Calculations on SiH₃ adsorbed on the (110) face of molybdenum with an existing adlayer of 2.3 acac/nm² (1.75 nm² cell, acac: acetylacetonate) with rev-vdW-DF2 (remark: the layer has a lower arrangement that the search missed) yield a closest Si(ads)–Mo(surf) contact of 2.49 Å, a closest H(ads)–Mo(surf) contact of 1.85 Å and a maximum Si-H bond length within the adsorbate of 1.73 Å.